First-principles data

## HfZrO4 in Pc, N on O's site next to a vacancy of O, an ordered alloy, in its lowest form at each charge
r2SCAN results
remark: not checked against measurements
relaxation volume in charge state 0: 0.4 Å^3

## HfN in Fm-3m, #225, Ag_Hf center
r2SCAN results
partial charge on silver from Bader analysis: 0.46 e
atomic magnetic moment of silver: 0.0 μ_B
defect relaxation volume: 3.5 Å^3
nearest Ag–N separation: 2.40 angstrom

## gaseous MoCl(NH2)4
PBE0-D3(BJ) results
electric dipole moment: 3.89 D
HOMO level: -6.49 eV
calculated ΔE_HOMO-LUMO: 4.20 eV
zero-point vibrational energy: 273.9 kJ/mol
standard molar entropy S°_m(298 K): 412 J/(mol K)
harmonic vibrational frequency of the most intense IR band: 575 cm⁻¹

## bare (111)-oriented copper surface, ordered monolayer of the thiol C11H25NS (R-SH → RS* + ½ H2, R = 11-aminoundecyl), Γ = 3.64 molecules nm⁻², 1/cell
rev-vdW-DF2 results
remark: this kind of calculation missed its lab check; without the metal adatoms that real thiolates bind; such tilts were far too large
chain tilt angle from the surface normal: 53 °

## monoclinic (P21/c) HfO2 with Y on 12.5% of the cation sites and compensating vacancies on 3.12% of the O sites, with the dopants clustered on neighbouring sites, stress-free, Hf28Y4O62 cell
r²SCAN+rVV10 results
mass density: 9.388 g/cc
effective polar phonon frequency: 338 cm⁻¹

## (10-10) slab in vacuum with 4 cation layers cleaved from bulk wurtzite AlN (space group P6_3mc), pristine surface
r²SCAN+rVV10 results
remark: not checked against measurements
mean cation Bader charge Q_B in cation layer 1 from the surface, averaged over the upper and lower faces: 2.38 e
mean cation Bader charge Q_B in cation layer 2 from the surface, averaged over the upper and lower faces: 2.41 e

## amorphous-phase InGaZnO4, O atom (bonded to 2 In, 1 Ga and 1 Zn at 1.85 to 2.13 Å), pristine, quenched model 6
r²SCAN with semicore states results
remark: such values missed their lab check; a learned potential made the glass
¹⁷O quadrupolar coupling constant C_Q: 1.40 MHz

## an O vacancy with added S near the interface of amorphous SiO2 on amorphous InGaZnO4 (model 2), 0.4 Å into the amorphous SiO2 from interface 1
TASK results
remark: one site in one model; a metastable level in HSE06; includes a wider rearrangement of the stack; the same calculation in HSE06 missed its lab check
(+3/+2) charge transition level above the a-InGaZnO4 VBM: 0.52 eV
(+2/+1) charge transition level above the a-InGaZnO4 VBM: 0.17 eV